DFT results

compound & symmetry & system & functional & remark & result \\
\hline
Rb2VCl3F & Immm & +0.8% uniaxial strain along [001] & DFT-HSE06 & not the ground state & first-shell F bond distance (max.) 2.111 Å; mean strain normal to the load axis -0.089 % \\
Au2F8LiNa & C2/m & biaxially strained by +2.4% in the (001) plane & DFT-HSE06 & - & first-shell F bond distance (max.) 1.932 Å; perpendicular strain ε_⊥ along the (001) normal -1.625 % \\
BrCsF2 & Pnnm & - & DFT-r2SCAN & - & first-shell F bond distance (max.) 1.973 Å \\
AlF5Mn & Immm & - & DFT-HSE06 & doubtful: two programs disagree under PBEsol & first-shell F bond distance (max.) 2.019 Å \\
Ca2PF & Pmmn & +2% biaxial strain in the (001) plane & DFT-HSE06 & - & first-shell F bond distance (max.) 2.469 Å; perpendicular strain ε_⊥ along the (001) normal -1.643 % \\
FGeLaN2 & Cmcm & - & DFT-HSE06 & - & first-shell F bond distance (max.) 3.161 Å \\
Br6F3Lu2Y & C2/m & -0.5% strain applied along the [001] axis & r2SCAN+D3(BJ) & - & first-shell F bond distance (max.) 2.154 Å; mean strain normal to the load axis 0.197 % \\
mercury(II) fluoride & Pnma & - & DFT-HSE06 & - & first-shell F bond distance (max.) 2.508 Å \\
FH3K2Mg & Immm & external pressure of 6 GPa & DFT-r2SCAN & - & first-shell F bond distance (max.) 1.963 Å; volumetric change -13.84 % \\
selenium oxydifluoride & Pca21 & external pressure of 2 GPa & r2SCAN+D3(BJ) & - & first-shell F bond distance (max.) 1.753 Å; volumetric change -9.450 % \\
lithium fluorosulfonate & C2/m & biaxially strained by +0.75% in the (001) plane & r2SCAN+D3(BJ) & - & first-shell F bond distance (max.) 1.572 Å; perpendicular strain ε_⊥ along the (001) normal -0.354 % \\
C2F6S & P21/m & external pressure of 2 GPa & r2SCAN+D3(BJ) & - & first-shell F bond distance (max.) 1.567 Å; volumetric change -11.54 % \\
LaSeO3F & P-1 & - & DFT-r2SCAN & - & first-shell F bond distance (max.) 2.357 Å \\
F5InSn & Immm & biaxially strained by -0.75% in the (001) plane & DFT-r2SCAN & - & first-shell F bond distance (max.) 2.045 Å; perpendicular strain ε_⊥ along the (001) normal 0.177 % \\
Bi2CsF7 & Cmmm & - & DFT-HSE06 & - & first-shell F bond distance (max.) 2.346 Å \\
F4LiRh & Cmmm & +1.2% strain applied along the [010] axis & DFT-HSE06 & - & first-shell F bond distance (max.) 2.280 Å; mean strain normal to the load axis -0.115 % \\